Calculated properties

Task: estimate the r2SCAN result for TlCuF6 in R-3.
Answer: formation energy -1.82 eV/atom

Q: What does r2SCAN give for Tl2SnTeO6 in P-31c?
A: The formation energy is -1.29 eV/atom.

Q: What does r2SCAN give for sodium hexafluorozirconate in P-62m?
A: The formation energy is -3.63 eV/atom.

Q: What does r2SCAN give for copper manganese arsenide in Pnma?
A: The formation energy is -0.25 eV/atom.